First-principles data

formula & space group & system & method & remark & result \\
\hline
In8As3Sb5 & R3m, no. 160 & neutral vacancy on the In sublattice (site 2 of 8), 48-site supercell & HSE06 & - & calculated E_LUMO − E_HOMO 0.000 eV; largest single-site spin moment (m_max) 0.092 μB \\
Zr2TiSiO8 & Cmm2, no. 35 & Nb-for-Ti substitution, 1-in-4 replacement & RS-DDH & - & calculated E_LUMO − E_HOMO 2.093 eV; total spin magnetic moment of the cell 1 μB; largest single-site spin moment (m_max) 0.455 μB \\
titanium disulfide & I41/amd, no. 141 & Ru-for-Ti substitution, 1-in-8 replacement & PBEsol & - & calculated E_LUMO − E_HOMO 0.000 eV \\
magnesium heptaboride & C2/m, no. 12 & O-for-B substitution (site 1 of 5), 1-in-56 replacement & LDA & - & calculated E_LUMO − E_HOMO 0.000 eV \\
Pt3S4Te2 & C2/m, no. 12 & P-for-Te substitution, 1-in-6 replacement & HSE06+D3(BJ) & doubtful: the cell isn't fully relaxed & calculated E_LUMO − E_HOMO 0.000 eV \\
PbSnS2 & R-3m, no. 166 & neutral Pb on the S site (next to 6 Pb), 32-site supercell & B3LYP & doubtful: the moment doesn't fit the electron count, so bands are partly filled on this k-mesh & calculated E_LUMO − E_HOMO 0.000 eV; total spin magnetic moment of the cell 1 μB; largest single-site spin moment (m_max) 0.208 μB \\
Sb2STe2 & Cm & Se substituting for S (3-fold site), 1 in 6 & HSE06+D3(BJ) & doubtful: the cell isn't fully relaxed & calculated E_LUMO − E_HOMO 0.167 eV \\
SnB2TiO6 & R-3, no. 148 & vanadium-for-Ti substitution, 1-in-4 replacement & HSE06 & - & calculated E_LUMO − E_HOMO 1.900 eV; total spin magnetic moment of the cell 1 μB; largest single-site spin moment (m_max) 1.003 μB \\
In2Ga2Al3N7 & R3m & Sn substituting for Ga (site 1 of 2), 1 in 6 & HSE06 & - & calculated E_LUMO − E_HOMO 0.000 eV \\
magnesium metavanadate & C2/m, no. 12 & neutral Mg self-interstitial, 27-site supercell & DD-r²SCANH & - & calculated E_LUMO − E_HOMO 2.380 eV; total spin magnetic moment of the cell 2 μB \\
SnSb2Te4 & R-3m & Al substituting for Sn, 1 in 4 & LDA & - & calculated E_LUMO − E_HOMO 0.000 eV \\
Sn7SiGe8 & P1, no. 1 & - & HSE06 & - & calculated E_LUMO − E_HOMO 0.038 eV \\
In2Al6As3Sb5 & R3m, no. 160 & Ge-for-Sb substitution (site 5 of 5), 1-in-15 replacement & PBEsol & doubtful: it relaxed to a cell whose proportions differ from the given one's by over 8% & calculated E_LUMO − E_HOMO 0.000 eV \\
Pb5Sn3S4Se4 & Pmm2, no. 25 & As-for-S substitution (site 3 of 4), 12.5% As-doped & r2SCAN & - & calculated E_LUMO − E_HOMO 0.000 eV \\
pyrite-type lead dioxide & Pa-3, no. 205 & Nb-for-Pb substitution, 1-in-16 replacement & r²SCAN+rVV10 & - & calculated E_LUMO − E_HOMO 0.000 eV \\
HfSn4Se10 & P-3m1 & Bi substituting for Sn (site 1 of 2), 8.33% Bi & rev-vdW-DF2 & - & calculated E_LUMO − E_HOMO 0.000 eV \\
C40 chromium disilicide & - & Y-for-Cr substitution, 16.7% Y-doped & HSE06 & - & calculated E_LUMO − E_HOMO 0.000 eV \\
chalcopyrite-type zinc tin antimonide & - & Pb-for-Zn substitution, 1-in-10 replacement & LDA & - & calculated E_LUMO − E_HOMO 0.000 eV \\
Na6S2O9 & I4/mmm, no. 139 & N-for-O substitution (6-fold site), 1-in-18 replacement & HSE06 & - & calculated E_LUMO − E_HOMO 1.980 eV; total spin magnetic moment of the cell 1 μB; largest single-site spin moment (m_max) 0.567 μB \\
iron vanadate & Pnc2, no. 30 & - & PBEsol & not the ground state & calculated E_LUMO − E_HOMO 0.189 eV \\
AgInGa4Te8 & C2 & As substituting for Te (site 1 of 4), 6.25% As & HSE06 & - & calculated E_LUMO − E_HOMO 0.000 eV \\
Cs2NaCrF6 & Fm-3m, no. 225 & neutral vacancy on the Cr sublattice, 40-site supercell & HSE06 & - & calculated E_LUMO − E_HOMO 1.704 eV; total spin magnetic moment of the cell 6 μB; largest single-site spin moment (m_max) 1.767 μB \\
In2TeSe & P-6m2, no. 187 & As-for-Te substitution, 25% As-doped & HSE06+D3(BJ) & - & calculated E_LUMO − E_HOMO 0.000 eV \\
In2PBi & I-42d, no. 122 & As-for-Bi substitution, 1-in-8 replacement & r2SCAN & doubtful: the k-points may have missed a band edge, or a crossing of bands & calculated E_LUMO − E_HOMO 0.024 eV \\